Calculated properties

| Crystal | System | Method | Remark | ΔE<sub>b</sub>(Hf 4f7/2) with respect to Hf with 4 N nearest neighbors in gaseous Hf[N(CH3)2]4 [eV] |
|---|---|---|---|---|
| pristine (001) facet of m-HfO<sub>2</sub> | Hf atom (bonded to 4 N, and to 2 O of the surface) of intact adsorbed Hf(NMe2)4, adsorbed at a surface density of 0.95 × 10¹⁴ per cm² | HSE06 ΔSCF on r²SCAN+rVV10 geometries | not checked against measurements; the surface is metastable, as it has a lower form; partly dissociated, with a bond stretched by over 18%; includes a rearrangement of the slab; less sure for a transition metal in a compound | 0.83 |